Simulation summary

Within r2SCAN+rVV10, the reaction O-Zr(C5H5)(NMe2)2* + H → O-Zr(C5H5)(NMe2)(NMeCH2)* + H2 (hydrogen abstraction by a radical; following O-H* + ZrCp(NMe2)3 → O-Zr(C5H5)(NMe2)2* + HNMe2; the grafted Zr is bonded to one O of the surface) on α-cristobalite SiO2(101) with 4.9 single silanols per nm² (1.63 nm² cell) is found to have a highest occupied level of the slab (before the step, relative to vacuum) of -5.35 eV, a lowest unoccupied level of the slab (before the step, relative to vacuum) of -1.30 eV, a change in the cell's outward dipole (at the transition state, from the surface before the step) of -0.23 e Å and a Hirshfeld charge of the reacting C atom (at the transition state) of -0.05 e.
A full inhibitor layer of pyridine (bound by pyridine → pyridine*) on OH-terminated amorphous HfO2 (6.7 OH nm⁻²) (inhibitor coverage 1.7 nm⁻² (molecules), 1.19 nm² cell) was studied in r2SCAN+rVV10 (remark: one more molecule would fit; one patch of a glass that a learned potential made; this layer may not form), where its highest occupied level of the slab (relative to vacuum) equals -4.49 eV and its lowest unoccupied level of the slab (relative to vacuum) equals -1.83 eV.
Within HSE06//r2SCAN+rVV10, single-layer MoS2 after substitution of 11.5 S/nm² by Cl (1.40 nm^2 surface supercell) is found to have a highest occupied level of the slab (relative to vacuum) of -4.95 eV and a lowest unoccupied level of the slab (relative to vacuum) of -3.59 eV.
The reaction N-SiH(NMe2)2* + NH2 → N-Si(NMe2)2* + NH3 (hydrogen abstraction by a radical; following N-H* + SiH(NMe2)3 → N-SiH(NMe2)2* + HNMe2; the grafted Si is bonded to one NH of the surface) on β-Si3N4(0001) with respective NH2 and NH surface densities of 6.0 and 6.0 nm⁻² (slab area 1.50 nm² per cell) was studied in r2SCAN+rVV10, where its highest occupied level of the slab (before the step, relative to vacuum) equals -4.39 eV, its lowest unoccupied level of the slab (before the step, relative to vacuum) equals -0.66 eV, its highest occupied level of the slab (after the step, with any gaseous product gone, relative to vacuum) equals -3.88 eV and its lowest unoccupied level of the slab (after the step, with any gaseous product gone, relative to vacuum) equals -1.79 eV.
a bare CuO(111) surface (1.39 nm^2 surface supercell) was studied in HSE06-D3(BJ)//r2SCAN+rVV10 (remark: a lower magnetic state may exist; r2SCAN+rVV10 distorts this crystal's cell), where its highest occupied level of the slab (relative to vacuum) equals -6.24 eV and its lowest unoccupied level of the slab (relative to vacuum) equals -4.11 eV.
The etch step (*Ge)GeF3 + HF(g) → *GeH + GeF4(g) (HF breaking the last Ge-Ge back bond; once the site has reacted with 2 HF) on H/Ge(100)-(2×1) with H-Ge-Ge-H dimers (supercell cross-section 1.28 nm²) was studied in r2SCAN+rVV10 (remark: its k-points omit Γ, so the gap may be too wide), where its highest occupied level of the slab (before the step, relative to vacuum) equals -5.47 eV and its lowest unoccupied level of the slab (before the step, relative to vacuum) equals -3.99 eV.
The etch step (*Si)3Si• + Br2(g) → (*Si)3SiBr + Br(g) (the dangling bond taking Br from Br2) on (111) surface of silicon with every outermost atom terminated by a single hydrogen atom (supercell cross-section 1.15 nm²) was studied in r2SCAN+rVV10 (remark: its k-points omit Γ, so the gap may be too wide), where its highest occupied level of the slab (before the step, relative to vacuum) equals -5.06 eV, its lowest unoccupied level of the slab (before the step, relative to vacuum) equals -3.96 eV, its highest occupied level of the slab (after the step, with any gaseous product gone, relative to vacuum) equals -5.25 eV and its lowest unoccupied level of the slab (after the step, with any gaseous product gone, relative to vacuum) equals -3.82 eV.
the clean rutile GeO2(110) surface (1.43 nm^2 surface supercell) was studied in HSE06-D3(BJ)//r2SCAN+rVV10 (remark: sensitive to the slab's thickness), where its highest occupied level of the slab (relative to vacuum) equals -9.14 eV and its lowest unoccupied level of the slab (relative to vacuum) equals -5.64 eV.